At the ωB97X-D3(BJ) level, the reactant complex of the gas-phase ligand exchange MoHCp(CO)3 + AlH3 → MoH2(CO)3 + AlH2Cp (singlet) shows a S − ΣS(free reactants) at 298 K, 1 bar of -140.1 J/(mol K), a d(Mo–Al) of the additional bond between the reactants of 3.25 Å, a MBO of the extra Mo–Al bond between the two reactants of 0.21, a d(H–Al) of the additional bond between the reactants of 1.87 Å, a MBO of the extra H–Al bond between the two reactants of 0.23 and a Σq_Hirshfeld (atoms of reactant 1) of 0.30 e.